Calculated properties

Task: estimate the r²SCAN+rVV10 result for SF₄ on unpassivated, bare Mo(110) (intact molecule, surface coverage 0.89 nm^-2) (remark: at best metastable, as a reacted form is lower in r2SCAN+rVV10).
Answer: minimum F-Mo distance between adsorbate F and surface Mo 2.35 angstrom and largest change in S-F bond length on adsorption 0.121 angstrom